{"formula": "amorphous indium-zinc oxide (1:5 In:Zn)", "case": "O atom (bonded to 2 In and 2 Zn; 3.19 Å from the defect) at an O vacancy (charge +2; the missing O was bonded to 2 In and 2 Zn; nearest metals Zn at 2.3 Å, Zn at 2.4 Å, In at 2.4 Å, In at 2.7 Å and Zn at 2.9 Å)", "xc": "r2SCAN", "remark": "not checked against measurements; a learned potential made the glass; without the cell's charged background, about 0.2 eV higher per unit of positive charge; with the core hole its sign may differ", "initial-state O 1s binding-energy shift (relative to its element's mean in the defect-free film) [eV]": 0.29, "initial-state O 1s binding-energy shift (relative to the same atom without the defect) [eV]": 0.23}
{"formula": "amorphous In-Ga-Zn-O (In:Ga:Zn = 1:4:1)", "case": "O atom (bonded to 1 In, 1 Ga and 1 Zn; 3.21 Å from the defect) at an O vacancy holding two H (charge +2; as one H on metal and a hydroxyl; the missing O was bonded to 1 In, 1 Ga and 2 Zn; nearest metals Zn at 1.9 Å, Zn at 2.0 Å, Ga at 2.2 Å, In at 2.4 Å and Ga at 3.5 Å)", "xc": "r2SCAN", "remark": "not checked against measurements; a learned potential made the glass; the structure isn't a minimum in HSE06; without the cell's charged background, about 0.2 eV higher per unit of positive charge; with the core hole its sign may differ", "initial-state O 1s binding-energy shift (relative to its element's mean in the defect-free film) [eV]": -0.32, "initial-state O 1s binding-energy shift (relative to the same atom without the defect) [eV]": 0.02}
{"formula": "amorphous gallium-zinc oxide (2:1 Ga:Zn)", "case": "O atom (bonded to 2 Ga and 1 Zn; 3.73 Å from the defect) at an O vacancy holding two H (charge +2; as one H on metal and a hydroxyl; the missing O was bonded to 2 Ga and 1 Zn; nearest metals Zn at 1.7 Å, Ga at 1.8 Å, Ga at 3.1 Å, Ga at 3.3 Å and Ga at 3.3 Å)", "xc": "r2SCAN", "remark": "not checked against measurements; a learned potential made the glass; includes a lasting rearrangement of the glass; without the cell's charged background, about 0.2 eV higher per unit of positive charge; with the core hole its sign may differ", "initial-state O 1s binding-energy shift (relative to its element's mean in the defect-free film) [eV]": 0.24, "initial-state O 1s binding-energy shift (relative to the same atom without the defect) [eV]": 0.46}
{"formula": "amorphous indium-gallium oxide (2:1 In:Ga)", "case": "O atom (bonded to 3 In and 1 Ga; 3.03 Å from the defect) at an O vacancy holding two H (charge 0; as two H on metals; the missing O was bonded to 2 In and 2 Ga; nearest metals Ga at 2.0 Å, Ga at 2.0 Å, In at 2.6 Å, In at 2.6 Å and Ga at 3.5 Å)", "xc": "r2SCAN", "remark": "not checked against measurements; a learned potential made the glass; with the core hole its sign may differ", "initial-state O 1s binding-energy shift (relative to its element's mean in the defect-free film) [eV]": 0.11, "initial-state O 1s binding-energy shift (relative to the same atom without the defect) [eV]": -0.04}
{"formula": "amorphous In-Ga-Zn-O (In:Ga:Zn = 3:2:1)", "case": "O atom (bonded to 4 In and 1 Zn; 3.05 Å from the defect) at an O vacancy holding one H (charge -1; as H on metal; the missing O was bonded to 2 In, 1 Ga and 1 Zn; nearest metals Zn at 1.8 Å, Ga at 2.0 Å, In at 2.2 Å, In at 2.6 Å and In at 3.3 Å)", "xc": "r2SCAN", "remark": "not checked against measurements; a learned potential made the glass; it may ionize in a larger cell; metals trap two of the electrons, and in HSE06 such forms are almost never as stable as charge +1; includes a lasting rearrangement of the glass; without the cell's charged background, about 0.2 eV higher per unit of positive charge; with the core hole its sign may differ", "initial-state O 1s binding-energy shift (relative to its element's mean in the defect-free film) [eV]": 0.20, "initial-state O 1s binding-energy shift (relative to the same atom without the defect) [eV]": 0.01}
{"formula": "amorphous Ga-Zn oxide (Ga:Zn = 1:1)", "case": "O atom (bonded to 2 Ga and 2 Zn; to 1 Ga and 2 Zn without the defect; 2.76 Å from the defect) at interstitial H (charge -1; as a hydroxyl; nearest metals Ga at 2.4 Å, Ga at 2.6 Å, Zn at 2.7 Å, Ga at 2.8 Å and Ga at 2.8 Å)", "xc": "r2SCAN", "remark": "not checked against measurements; a learned potential made the glass; metals trap two of the electrons; without the cell's charged background, about 0.2 eV higher per unit of positive charge; with the core hole its sign may differ", "initial-state O 1s binding-energy shift (relative to its element's mean in the defect-free film) [eV]": -0.32, "initial-state O 1s binding-energy shift (relative to the same atom without the defect) [eV]": 0.09}
{"formula": "amorphous In-Ga-Zn-O (In:Ga:Zn = 2:1:2)", "case": "O atom (bonded to 3 In and 1 Zn; 3.07 Å from the defect) at interstitial H (charge -1; as a hydroxyl; nearest metals In at 2.6 Å, Zn at 2.6 Å, Zn at 2.6 Å, In at 2.7 Å and In at 2.8 Å)", "xc": "r2SCAN", "remark": "not checked against measurements; a learned potential made the glass; it may ionize in a larger cell; metals trap two of the electrons, and in HSE06 such forms are almost never as stable as charge +1; without the cell's charged background, about 0.2 eV higher per unit of positive charge; with the core hole its sign may differ", "initial-state O 1s binding-energy shift (relative to its element's mean in the defect-free film) [eV]": 0.23, "initial-state O 1s binding-energy shift (relative to the same atom without the defect) [eV]": -0.19}
{"formula": "amorphous In-Ga-Zn oxide (In:Ga:Zn = 1:3:6)", "case": "O atom (bonded to 1 In and 3 Zn; 2.82 Å from the defect) at an O vacancy holding two H (charge 0; as two H on metals; the missing O was bonded to 4 Zn; nearest metals Zn at 1.8 Å, Zn at 2.1 Å, Zn at 2.4 Å, Zn at 2.8 Å and Ga at 3.4 Å)", "xc": "r2SCAN", "remark": "not checked against measurements; a learned potential made the glass; with the core hole its sign may differ", "initial-state O 1s binding-energy shift (relative to its element's mean in the defect-free film) [eV]": -0.51, "initial-state O 1s binding-energy shift (relative to the same atom without the defect) [eV]": -0.02}
{"formula": "amorphous Ga2O3", "case": "O atom (bonded to 3 Ga; 3.82 Å from the defect) at an O vacancy holding two H (charge 0; as two H on metals; the missing O was bonded to 3 Ga; nearest metals Ga at 1.8 Å, Ga at 1.9 Å, Ga at 2.0 Å, Ga at 2.8 Å and Ga at 3.2 Å)", "xc": "r2SCAN", "remark": "not checked against measurements; a learned potential made the glass; with the core hole its sign may differ", "initial-state O 1s binding-energy shift (relative to its element's mean in the defect-free film) [eV]": -0.18, "initial-state O 1s binding-energy shift (relative to the same atom without the defect) [eV]": 0.02}
{"formula": "amorphous In-Ga-Zn-O (In:Ga:Zn = 10:1:1)", "case": "O atom (bonded to 4 In; 3.38 Å from the defect) at interstitial H (charge -1; as a hydroxyl; nearest metals In at 2.7 Å, In at 2.8 Å, Zn at 2.9 Å, In at 3.2 Å and In at 3.3 Å)", "xc": "r2SCAN", "remark": "not checked against measurements; a learned potential made the glass; it may ionize in a larger cell; metals trap two of the electrons, and in HSE06 such forms are almost never as stable as charge +1; without the cell's charged background, about 0.2 eV higher per unit of positive charge; with the core hole its sign may differ", "initial-state O 1s binding-energy shift (relative to its element's mean in the defect-free film) [eV]": -0.09, "initial-state O 1s binding-energy shift (relative to the same atom without the defect) [eV]": -0.06}
{"formula": "amorphous indium-zinc oxide (5:1 In:Zn)", "case": "O atom (bonded to 3 In and 1 Zn; 2.58 Å from the defect) at an O vacancy holding one H (charge +1; as H on metal; the missing O was bonded to 3 In and 1 Zn; nearest metals In at 1.8 Å, In at 2.0 Å, Zn at 2.2 Å, In at 2.4 Å and In at 3.4 Å)", "xc": "r2SCAN", "remark": "not checked against measurements; a learned potential made the glass; includes a lasting rearrangement of the glass; without the cell's charged background, about 0.2 eV higher per unit of positive charge; with the core hole its sign may differ", "initial-state O 1s binding-energy shift (relative to its element's mean in the defect-free film) [eV]": 0.31, "initial-state O 1s binding-energy shift (relative to the same atom without the defect) [eV]": 0.16}
{"formula": "amorphous indium-gallium oxide (1:1 In:Ga)", "case": "O atom (bonded to 2 In and 1 Ga; 2.66 Å from the defect) at an O vacancy (charge 0; the missing O was bonded to 1 In and 2 Ga; nearest metals Ga at 1.5 Å, Ga at 1.7 Å, In at 2.3 Å, In at 3.5 Å and In at 3.6 Å)", "xc": "r2SCAN", "remark": "not checked against measurements; a learned potential made the glass; with the core hole its sign may differ", "initial-state O 1s binding-energy shift (relative to its element's mean in the defect-free film) [eV]": -0.37, "initial-state O 1s binding-energy shift (relative to the same atom without the defect) [eV]": -0.11}
{"formula": "amorphous indium-zinc oxide (2:1 In:Zn)", "case": "O atom (bonded to 2 In and 2 Zn; 2.98 Å from the defect) at interstitial H (charge -1; as a hydroxyl; nearest metals Zn at 2.3 Å, In at 2.5 Å, In at 2.7 Å, In at 2.8 Å and In at 2.9 Å)", "xc": "r2SCAN", "remark": "not checked against measurements; a learned potential made the glass; it may ionize in a larger cell; metals trap two of the electrons, and in HSE06 such forms are almost never as stable as charge +1; without the cell's charged background, about 0.2 eV higher per unit of positive charge; with the core hole its sign may differ", "initial-state O 1s binding-energy shift (relative to its element's mean in the defect-free film) [eV]": -0.02, "initial-state O 1s binding-energy shift (relative to the same atom without the defect) [eV]": -0.32}
{"formula": "amorphous indium-zinc oxide (1:3 In:Zn)", "case": "O atom (bonded to 1 In and 3 Zn; 2.93 Å from the defect) at an O vacancy (charge +2; the missing O was bonded to 1 In and 3 Zn; nearest metals Zn at 2.4 Å, In at 2.4 Å, Zn at 2.5 Å, Zn at 2.7 Å and Zn at 2.9 Å)", "xc": "r2SCAN", "remark": "not checked against measurements; a learned potential made the glass; without the cell's charged background, about 0.2 eV higher per unit of positive charge; with the core hole its sign may differ", "initial-state O 1s binding-energy shift (relative to its element's mean in the defect-free film) [eV]": 0.44, "initial-state O 1s binding-energy shift (relative to the same atom without the defect) [eV]": 0.30}
{"formula": "amorphous indium-zinc oxide (1:2 In:Zn)", "case": "O atom (bonded to 1 In and 3 Zn; 3.44 Å from the defect) at an O vacancy (charge +2; the missing O was bonded to 2 In and 2 Zn; nearest metals Zn at 2.3 Å, Zn at 2.3 Å, In at 2.7 Å, In at 3.0 Å and Zn at 3.0 Å)", "xc": "r2SCAN", "remark": "not checked against measurements; a learned potential made the glass; without the cell's charged background, about 0.2 eV higher per unit of positive charge; with the core hole its sign may differ", "initial-state O 1s binding-energy shift (relative to its element's mean in the defect-free film) [eV]": 0.16, "initial-state O 1s binding-energy shift (relative to the same atom without the defect) [eV]": 0.14}
{"formula": "melt-quenched amorphous InGaZnO4 (quench rate 270 K/ps)", "case": "O atom (bonded to 1 In, 2 Ga and 1 Zn; 3.34 Å from the defect) at an O vacancy with one H 2.7 Å away (charge -1; as H on metal; the missing O was bonded to 1 In, 1 Ga and 1 Zn; the metals nearest to the vacant site are In at 1.3 Å, Ga at 1.6 Å, Zn at 2.7 Å, In at 3.1 Å and Ga at 3.4 Å)", "xc": "r2SCAN", "remark": "not checked against measurements; a learned potential made the glass; metals trap two of the electrons, and in HSE06 such forms are almost never as stable as charge +1; without the cell's charged background, about 0.2 eV higher per unit of positive charge; with the core hole its sign may differ", "initial-state O 1s binding-energy shift (relative to its element's mean in the defect-free film) [eV]": 0.78, "initial-state O 1s binding-energy shift (relative to the same atom without the defect) [eV]": -0.11}
{"formula": "amorphous In-Ga-Zn-O (In:Ga:Zn = 1:2:1)", "case": "O atom (bonded to 2 Ga and 2 Zn; 3.58 Å from the defect) at an O vacancy holding one H (charge -1; as H on metal; the missing O was bonded to 2 Ga and 1 Zn; nearest metals Ga at 1.4 Å, Ga at 2.1 Å, Zn at 2.6 Å, Ga at 2.9 Å and Ga at 3.1 Å)", "xc": "r2SCAN", "remark": "not checked against measurements; a learned potential made the glass; it may ionize in a larger cell; metals trap two of the electrons, and in HSE06 such forms are almost never as stable as charge +1; without the cell's charged background, about 0.2 eV higher per unit of positive charge; with the core hole its sign may differ", "initial-state O 1s binding-energy shift (relative to its element's mean in the defect-free film) [eV]": 0.35, "initial-state O 1s binding-energy shift (relative to the same atom without the defect) [eV]": -0.45}
{"formula": "amorphous gallium-zinc oxide (5:1 Ga:Zn)", "case": "O atom (bonded to 2 Ga and 1 Zn; 3.04 Å from the defect) at interstitial H (charge -1; as a hydroxyl; nearest metals Zn at 2.3 Å, Ga at 2.3 Å, Ga at 2.4 Å, Ga at 2.7 Å and Ga at 3.0 Å)", "xc": "r2SCAN", "remark": "not checked against measurements; a learned potential made the glass; metals trap two of the electrons; includes a lasting rearrangement of the glass; without the cell's charged background, about 0.2 eV higher per unit of positive charge; with the core hole its sign may differ", "initial-state O 1s binding-energy shift (relative to its element's mean in the defect-free film) [eV]": -0.13, "initial-state O 1s binding-energy shift (relative to the same atom without the defect) [eV]": -0.10}
{"formula": "amorphous In-Ga-Zn-O (In:Ga:Zn = 2:3:1)", "case": "O atom (bonded to 2 In and 2 Ga; 2.70 Å from the defect) at interstitial H (charge -1; as a hydroxyl; nearest metals Ga at 2.4 Å, Ga at 2.5 Å, In at 2.6 Å, Ga at 2.7 Å and In at 2.9 Å)", "xc": "r2SCAN", "remark": "not checked against measurements; a learned potential made the glass; it may ionize in a larger cell; metals trap two of the electrons, and in HSE06 such forms are almost never as stable as charge +1; without the cell's charged background, about 0.2 eV higher per unit of positive charge; with the core hole its sign may differ", "initial-state O 1s binding-energy shift (relative to its element's mean in the defect-free film) [eV]": 0.47, "initial-state O 1s binding-energy shift (relative to the same atom without the defect) [eV]": -0.21}
{"formula": "amorphous In-Ga-Zn oxide (In:Ga:Zn = 2:1:3)", "case": "O atom (bonded to 3 In; 3.38 Å from the defect) at interstitial H (charge -1; as a hydroxyl; nearest metals Zn at 2.5 Å, In at 2.7 Å, Zn at 2.7 Å, Zn at 2.8 Å and In at 3.1 Å)", "xc": "r2SCAN", "remark": "not checked against measurements; a learned potential made the glass; metals trap two of the electrons, and in HSE06 such forms are almost never as stable as charge +1; includes a lasting rearrangement of the glass; without the cell's charged background, about 0.2 eV higher per unit of positive charge; with the core hole its sign may differ", "initial-state O 1s binding-energy shift (relative to its element's mean in the defect-free film) [eV]": -0.63, "initial-state O 1s binding-energy shift (relative to the same atom without the defect) [eV]": -0.12}
{"formula": "am-In2O3", "case": "O atom (of a hydroxyl; neighbours In at 2.08 Å (which has 4 O), In at 2.31 Å (5 O); H at 0.968 Å; 0.97 Å from the defect) at interstitial H (charge -1; as a hydroxyl; nearest metals In at 2.7 Å, In at 2.8 Å, In at 2.9 Å, In at 3.2 Å and In at 3.7 Å)", "xc": "r2SCAN", "remark": "not checked against measurements; a learned potential made the glass; metals trap two of the electrons, and in HSE06 such forms are almost never as stable as charge +1; without the cell's charged background, about 0.2 eV higher per unit of positive charge; with the core hole its sign may differ", "initial-state O 1s binding-energy shift (relative to its element's mean in the defect-free film) [eV]": 0.18, "initial-state O 1s binding-energy shift (relative to the same atom without the defect) [eV]": 0.47}
{"formula": "amorphous In-Ga-Zn-O (In:Ga:Zn = 3:1:2)", "case": "O atom (bonded to 2 In, 1 Ga and 1 Zn; 3.45 Å from the defect) at interstitial H (charge +1; as a hydroxyl; nearest metals In at 2.5 Å, Ga at 2.5 Å, In at 2.6 Å, In at 2.7 Å and Zn at 2.8 Å)", "xc": "r2SCAN", "remark": "not checked against measurements; a learned potential made the glass; without the cell's charged background, about 0.2 eV higher per unit of positive charge; with the core hole its sign may differ", "initial-state O 1s binding-energy shift (relative to its element's mean in the defect-free film) [eV]": 0.54, "initial-state O 1s binding-energy shift (relative to the same atom without the defect) [eV]": 0.17}
{"formula": "amorphous In-Ga-Zn-O (In:Ga:Zn = 1:1:2)", "case": "O atom (of a hydroxyl; neighbours Zn at 2.01 Å (which has 4 O), Zn at 2.02 Å (4 O), Zn at 2.03 Å (3 O); H at 0.987 Å; 0.99 Å from the defect) at interstitial H (charge -1; as a hydroxyl; nearest metals Zn at 2.4 Å, Zn at 2.4 Å, Zn at 2.5 Å, Zn at 2.8 Å and In at 2.9 Å)", "xc": "r2SCAN", "remark": "not checked against measurements; a learned potential made the glass; it may ionize in a larger cell; metals trap two of the electrons, and in HSE06 such forms are almost never as stable as charge +1; includes a lasting rearrangement of the glass; without the cell's charged background, about 0.2 eV higher per unit of positive charge; with the core hole its sign may differ", "initial-state O 1s binding-energy shift (relative to its element's mean in the defect-free film) [eV]": 1.18, "initial-state O 1s binding-energy shift (relative to the same atom without the defect) [eV]": 1.46}
{"formula": "amorphous indium-gallium oxide (1:5 In:Ga)", "case": "O atom (bonded to 3 Ga; 3.17 Å from the defect) at an O vacancy holding one H (charge -1; as H on metal; the missing O was bonded to 3 Ga; nearest metals Ga at 1.9 Å, Ga at 2.1 Å, Ga at 2.2 Å, Ga at 3.2 Å and Ga at 3.3 Å)", "xc": "r2SCAN", "remark": "not checked against measurements; a learned potential made the glass; metals trap two of the electrons, and in HSE06 such forms are almost never as stable as charge +1; without the cell's charged background, about 0.2 eV higher per unit of positive charge; with the core hole its sign may differ", "initial-state O 1s binding-energy shift (relative to its element's mean in the defect-free film) [eV]": -0.39, "initial-state O 1s binding-energy shift (relative to the same atom without the defect) [eV]": -0.27}
{"formula": "amorphous In-Zn oxide (In:Zn = 1:1)", "case": "O atom (bonded to 3 In and 1 Zn; 3.76 Å from the defect) at an O vacancy with one H 3.4 Å away (charge -1; as H on metal; the missing O was bonded to 3 In and 1 Zn; the metals nearest to the vacant site are Zn at 1.6 Å, In at 1.9 Å, In at 1.9 Å, In at 2.8 Å and In at 3.4 Å)", "xc": "r2SCAN", "remark": "not checked against measurements; a learned potential made the glass; it may ionize in a larger cell; metals trap two of the electrons, and in HSE06 such forms are almost never as stable as charge +1; without the cell's charged background, about 0.2 eV higher per unit of positive charge; with the core hole its sign may differ", "initial-state O 1s binding-energy shift (relative to its element's mean in the defect-free film) [eV]": 0.49, "initial-state O 1s binding-energy shift (relative to the same atom without the defect) [eV]": 0.17}
{"formula": "amorphous indium-gallium oxide (1:2 In:Ga)", "case": "O atom (bonded to 1 In and 2 Ga; 2.92 Å from the defect) at an O vacancy holding two H (charge 0; as two H on metals; the missing O was bonded to 1 In and 2 Ga; nearest metals Ga at 2.0 Å, Ga at 2.2 Å, In at 2.3 Å, Ga at 2.8 Å and Ga at 3.5 Å)", "xc": "r2SCAN", "remark": "not checked against measurements; a learned potential made the glass; with the core hole its sign may differ", "initial-state O 1s binding-energy shift (relative to its element's mean in the defect-free film) [eV]": 0.39, "initial-state O 1s binding-energy shift (relative to the same atom without the defect) [eV]": 0.07}
{"formula": "amorphous In-Ga oxide (In:Ga = 3:1)", "case": "O atom (bonded to 3 In; 2.38 Å from the defect) at interstitial H (charge -1; as H on metal; nearest metals In at 2.0 Å, In at 2.1 Å, In at 2.1 Å, In at 2.4 Å and In at 4.0 Å)", "xc": "r2SCAN", "remark": "not checked against measurements; a learned potential made the glass; usually not the lowest form at this charge; without the cell's charged background, about 0.2 eV higher per unit of positive charge; with the core hole its sign may differ", "initial-state O 1s binding-energy shift (relative to its element's mean in the defect-free film) [eV]": -0.21, "initial-state O 1s binding-energy shift (relative to the same atom without the defect) [eV]": -0.24}
{"formula": "amorphous In-Ga-Zn-O (In:Ga:Zn = 1:3:2)", "case": "O atom (bonded to 1 In, 1 Ga and 1 Zn; 3.75 Å from the defect) at interstitial H (charge +1; as a hydroxyl; nearest metals Zn at 2.4 Å, In at 2.5 Å, Zn at 2.6 Å, Ga at 2.8 Å and Zn at 3.5 Å)", "xc": "r2SCAN", "remark": "not checked against measurements; a learned potential made the glass; without the cell's charged background, about 0.2 eV higher per unit of positive charge; with the core hole its sign may differ", "initial-state O 1s binding-energy shift (relative to its element's mean in the defect-free film) [eV]": -0.30, "initial-state O 1s binding-energy shift (relative to the same atom without the defect) [eV]": 0.26}
{"formula": "amorphous In-Ga-Zn-O (In:Ga:Zn = 4:1:1)", "case": "O atom (bonded to 4 In; 3.41 Å from the defect) at an O vacancy (charge 0; the missing O was bonded to 4 In; nearest metals In at 1.6 Å, In at 1.9 Å, In at 2.0 Å, In at 2.7 Å and In at 3.6 Å)", "xc": "r2SCAN", "remark": "not checked against measurements; a learned potential made the glass; with the core hole its sign may differ", "initial-state O 1s binding-energy shift (relative to its element's mean in the defect-free film) [eV]": -0.05, "initial-state O 1s binding-energy shift (relative to the same atom without the defect) [eV]": -0.19}